Computed values

* At<sub>2</sub>Br [C2, monoclinic], freestanding sheet, 4 layers: HSE06+D3(BJ) ionization energy 6.54 eV
* Ca2MgSbBi [Cmc21], (010) surface, 8.7 Å film: N12-SX ionization energy 3.23 eV
* (010)-oriented LaCoN<sub>3</sub> surface [C2/m, monoclinic], 8.0 Å film: DFT-HSE06 ionization energy 3.31 eV
* Cs2TeCl4Br2 [I4/mmm], (100) surface, 11.3 Å film: HSEsol ionization energy 6.80 eV
* (11-20)-oriented NaGaSi surface [P6<sub>3</sub>/mmc, hexagonal], 6.1 Å film: DFT-HSE06 ionization energy 4.24 eV
* (010)-oriented Al<sub>2</sub>O<sub>3</sub> surface [P2<sub>1</sub>/c, monoclinic], 12.0 Å film: HSE12s ionization energy 8.71 eV
* (010)-oriented Sn<sub>2</sub>BiSbTe<sub>5</sub> surface [Cm, monoclinic], 6.2 Å film: DFT-r2SCAN ionization energy 4.64 eV
* (010)-oriented SrSnS<sub>2</sub> surface [Cm, monoclinic], 8.8 Å film: DFT-r2SCAN ionization energy 3.68 eV
* (101)-oriented CsSrBi surface [P4/nmm, tetragonal], 9.6 Å film: DFT-r2SCAN ionization energy 2.70 eV
* (11-20)-oriented Ca<sub>2</sub>SnTe<sub>3</sub> surface [P-3m1, trigonal], 6.7 Å film: DFT (LDA) ionization energy 4.20 eV
* CdClI [P2<sub>1</sub>/m, monoclinic], freestanding sheet, 3 layers: r2SCAN+D3(BJ) ionization energy 6.65 eV
* FrGaS2 [C2/c], (100) surface, 10.3 Å film: TASK ionization energy 5.19 eV
* (001)-oriented AuBiAs surface [P2<sub>1</sub>3, cubic], 6.6 Å film: DFT-HSE06 (remark: doubtful: this k-mesh is coarse for a metal) ionization energy 4.79 eV
* (110)-oriented KLiMgO<sub>2</sub> surface [C2/m, monoclinic], 9.5 Å film: rMGGAC ionization energy 3.64 eV
* ZrSnS<sub>4</sub> [C2/m, monoclinic], freestanding sheet, 2 layers: HISS ionization energy 7.66 eV
* (100)-oriented Sr<sub>4</sub>BiTe<sub>2</sub>Br surface [I4/mmm, tetragonal], 13.2 Å film: AM05 ionization energy 3.37 eV
* (100)-oriented MgZnSe<sub>2</sub> surface [Pmn2<sub>1</sub>, orthorhombic], 6.1 Å film: DFT-r2SCAN ionization energy 6.10 eV
* (10-10)-oriented MgPb<sub>3</sub>S<sub>2</sub>Se<sub>2</sub> surface [R-3m, rhombohedral], 3.6 Å film: DFT-PBEsol ionization energy 4.44 eV
* (100)-oriented Cd<sub>2</sub>ZnTe<sub>3</sub> surface [C2, monoclinic], 6.7 Å film: GAM ionization energy 5.19 eV
* (100)-oriented NbVO<sub>5</sub> surface [P4/nmm, tetragonal], 10.2 Å film: optPBE-vdW ionization energy 7.49 eV
* Rb<sub>2</sub>NbO<sub>3</sub>F, (100) surface slab, about 10 Å thick: DFT-HSE06 ionization energy 4.64 eV
* (11-20)-oriented CdAlAsSe surface [R3m, rhombohedral], 6.2 Å film: DFT-r2SCAN ionization energy 5.63 eV
* Ca2RuH6 [Fm-3m], (111) surface, 8.2 Å film: DFT-PBEsol ionization energy 4.00 eV
* SrO<sub>4</sub>Cl<sub>2</sub>, neutral O-site vacancy (V<sub>O</sub>) in a sheet, 28-atom cell: WC (remark: doubtful) ionization energy 4.88 eV